When the (001) facet of dicobalt boride in Pnma (terminated by Co over B) is calculated with DFT-r2SCAN, the work function φ is 4.67 eV.
We ran r2SCAN+rVV10 on the (40-1) facet of Zr₂TiTe₆ in C2/m (terminated by Te over Te, Zr, Te and Ti) and found that its work function φ is 5.31 eV.
We ran DFT-r2SCAN on the (01-12) facet of Cu₃MgFe₂O₈ in R-3m (terminated by half a layer of Fe over CuMgO₄) and found that its work function φ is 5.23 eV.
When the (0001) facet of Zr₅CuBi₃ in P6₃/mcm (terminated by Zr₂Cu over Zr₃Bi₃) is calculated with DFT-r2SCAN, the work function φ is 3.17 eV.
We ran DFT-r2SCAN on the (010) facet of Ti₅NbC₅ in C2/m (terminated by Ti₅NbC₅ over Ti₅NbC₅) and found that its work function φ is 3.87 eV.
When the (001) facet of CaY₄Ag₅ in P4/mmm (terminated by Ag over Y) is calculated with DFT-r2SCAN, the work function φ is 4.02 eV.
We ran DFT-r2SCAN on the (100) facet of cubic Laves phase EuPt₂ (terminated by half a layer of Eu over 2 Pt) and found that its work function φ is 3.25 eV.
We ran DFT-r2SCAN on the (010) facet of Y₃Pd₃InAl₂ in Amm2 (terminated by half a layer of YPdIn over Al) and found that its work function φ is 3.74 eV.
When the (131) facet of LaCoGe₂ in Cmcm (terminated by Co over Ge) is calculated with DFT-r2SCAN, the work function φ is 3.68 eV.
We ran DFT-r2SCAN on the (001) facet of SrAu₂ZnSn in I-4m2 (terminated by ZnSn over Au) and found that its work function φ is 4.39 eV.
When the (101) facet of ScMg₂Rh in I4/mmm (terminated by Sc over Rh) is calculated with DFT-r2SCAN, the work function φ is 3.25 eV.
We ran r2SCAN+rVV10 on the (110) facet of antiperovskite Sr₃SnO in Pm-3m (terminated by half a layer of Sr over SrSnO) and found that its work function φ is 1.84 eV.
We ran DFT-r2SCAN on the (100) surface of SrAgGa6 in P4/mmm (ending in 4 Ga over SrAgGa2) and found that its work function φ is 4.59 eV.
We ran DFT-r2SCAN on the (001) facet of LaZn₂GaAl in Imm2 (terminated by half a layer of La over Ga) and found that its work function φ is 2.43 eV.
When the (0001) surface of CuIn in P6/mmm (ending in half a plane of In over Cu3In) is calculated with DFT-r2SCAN, the work function φ is 4.32 eV.
We ran DFT-r2SCAN on the (001) facet of Ti₃SnC in Cmcm (terminated by TiSn over Ti) and found that its work function φ is 4.12 eV.
We ran DFT-r2SCAN on the (10-11) facet of CaCuP in P6₃/mmc (terminated by Cu over P) and found that its work function φ is 4.01 eV.
We ran DFT-r2SCAN on the (101) surface of Mg3HfRh4 in P4/mmm (ending in 2 Rh over MgHf) and found that its work function φ is 4.21 eV.
We ran DFT-r2SCAN on the (110) facet of Ni₅Pt in C2/m (terminated by Ni over Ni, Ni and Pt) and found that its work function φ is 4.39 eV.
When the (105) facet of Ba₃Gd₂O₇ in I4/mmm (terminated by half a layer of Ba over 5 O) is calculated with DFT-r2SCAN, the work function φ is 4.46 eV.
We ran DFT-r2SCAN on the (0001) facet of Zr₅CoSb₃ in P6₃/mcm (terminated by Zr₃Sb₃ over Zr₂Co) and found that its work function φ is 3.94 eV.
When the (010) surface of Eu2Cu(SO4)2(TeO3)2 in P-1 (ending in O over O and EuSO2Te) is calculated with DFT-r2SCAN, the work function φ is 6.71 eV.
When the (010) facet of Tb₂RuB₆ in Pbam (terminated by B over TbB) is calculated with DFT-r2SCAN, the work function φ is 3.60 eV.
When the (111) facet of HfRuIrGa in F-43m (terminated by half a layer of Ru over Hf) is calculated with DFT-r2SCAN, the work function φ is 3.76 eV.